First-principles data

| Compound | System | Theory | Remark | Result |
|---|---|---|---|---|
| one Ge atom adsorbed on Si(111) with each topmost Si atom capped by a single F | - | transition-state theory on HSE06//r2SCAN+rVV10 with r2SCAN+rVV10's prefactor | the same calculation in r2SCAN+rVV10 missed its lab check on barriers; the adatom is metastable, as it's lower once it enters or rearranges the surface; an idealized termination | single-path hopping rate in the most favorable direction at 25 °C 2.7e+09 s⁻¹; single-path hopping rate in the most favorable direction at 100 °C 9.8e+09 s⁻¹; single-path hopping rate in the most favorable direction at 250 °C 4.3e+10 s⁻¹ |
| adsorbate-free Ag (111) facet | Cl atom (bonded to 3 Ag of the surface) of the adsorbed product of the step MoO2Cl2 → MoO2Cl* + Cl*, coverage 0.87 per nm² | r2SCAN ΔSCF on r2SCAN+rVV10 geometries | its lab check passed, but had no case like this; the product may have lower forms | Cl 2p3/2 binding energy (referenced to the Fermi level, calibrated to one measured line) 197.64 eV |
| amorphous indium-zinc oxide (1:2 In:Zn) | Zn atom (bonded to 4 O; 2.85 Å from the defect) at an O vacancy holding one H (charge +1; as H on metal; the missing O was bonded to 1 In and 3 Zn; nearest metals Zn at 1.7 Å, In at 1.9 Å, Zn at 2.2 Å, Zn at 2.7 Å and In at 3.3 Å) | DFT (r2SCAN) | not checked against measurements; a learned potential made the glass; without the cell's charged background, about 0.2 eV higher per unit of positive charge; with the core hole its sign may differ | initial-state contribution to the Zn 1s binding energy shift from the average over Zn atoms in the defect-free film 0.19 eV; change in the atom's initial-state Zn 1s binding energy on introducing the defect 0.04 eV |
| Si–Si bond cleavage by water in the Si cluster model SiH(SiH₃)₂-SiH₃ in the aqueous phase | no further explicit waters, etchant at 1 mol/L, direct path with no adduct | LC-ωPBE-D3(BJ)/SMD//B3LYP-D4 | this method missed its lab check; the change with temperature is unreliable | common logarithm of the transition-state theory (TST) rate per bond per second in pure water at 80 °C -17.0; common logarithm of the transition-state theory (TST) rate per bond per second in pure water at 160 °C -12.3 |
| clean monoclinic HfO₂(1̄11) surface | band of the symmetric C-H stretch of CH3 bonded to Si (the lower in wavenumber of 2 such; one mode per cell) at the reacting site after the step SiMe2(NMe2)2 → SiMe2(NMe2)* + NMe2*, 1.3 nm² cell | r2SCAN+rVV10 | the product may have lower forms | ⟨d⟩ of the stretching bonds 1.099 Å; Cartesian force constant of the bonded pair projected onto the bond axis 29.0 eV/Å² |
| the reaction Rh(CF3C(O)CC(CF3)O)(CO)2* → Rh(CO)2* + CF3C(O)CC(CF3)O* on Rh(211) | - | rev-vdW-DF2 | this method puts whole depositions too far uphill | reaction energy at infinite separation of the adsorbed species -0.02 eV |
| the reaction Mo(CO)6* → Mo(CO)5* + CO* on Si-terminated tetragonal MoSi2(112) precovered with 4.8 H per nm² | 1.65 nm² cell | harmonic transition-state theory on r2SCAN+rVV10//rev-vdW-DF2 | the same calculation in rev-vdW-DF2 missed its lab check on clean surfaces' barriers; any barrier to entering the layer is left out; may be too fast, as any rise to the separated fragments isn't counted | base-10 logarithm of the reaction probability per incident gas molecule at 300 °C, if not blocked by the layer -7.7 |
| aqueous reaction of the H₂PO₄⁻ ion with B(OH)F-OSi(OH)₃ (a model cluster for borosilicate glass) that breaks the B–O bond | 3 further explicit waters, etchant at 1 mol/L, associative path | ωB97M-V/SMD//B3LYP-D4 | this method missed its lab check | ΔEel(separated reactants → reactant complex) -62.8 kJ mol⁻¹; electronic energy ΔE of the addition intermediate referenced to the free reactants -92.1 kJ mol⁻¹; ΔE(TS2, B–O cleavage + H transfer) vs. separated reactants -49.4 kJ mol⁻¹; electronic energy of the post-reaction complex with respect to the separated reactants -76.5 kJ mol⁻¹ |